Compound  Symmetry  Case  Functional  Remark  Result
Li2ReI6  P-31m  -  rVV10  not the ground state; doubtful  hole conductivity effective mass (directional harmonic mean) 1.149 m0
CuAsO2  P-1  -  r2SCAN+D3(BJ)  doubtful  hole conductivity effective mass (directional harmonic mean) 0.976 m0
ordered Bi2Sn0.5Si0.5O5  Cm  -  r2SCAN meta-GGA  -  hole conductivity effective mass (directional harmonic mean) 1.492 m0; median optical transition energy 7.221 eV
K4BiSb3S4Se4  Cm  -  r2SCAN meta-GGA  doubtful  hole conductivity effective mass (directional harmonic mean) 1.097 m0
Cs2Tl3IBr4  Cm  -  GGA-PBEsol  doubtful  hole conductivity effective mass (directional harmonic mean) 1.002 m0
B5P2AsBi2  P1  -  GGA-PBEsol  -  hole conductivity effective mass (directional harmonic mean) 0.357 m0; Hill shear modulus 107.7 GPa; Hill-averaged Young's modulus 251.0 GPa; max. Γ phonon freq. (computed cell) 744.4 1/cm; Hill-averaged Poisson ratio 0.165; v_L (polycrystal) 6.283 km/s
PtTeSe4  P-1  isolated sheet, 3L  TM  doubtful  hole conductivity effective mass (directional harmonic mean) 0.472 m0
Te2As2S  R-3m  -  HSE12s  doubtful  hole conductivity effective mass (directional harmonic mean) 0.294 m0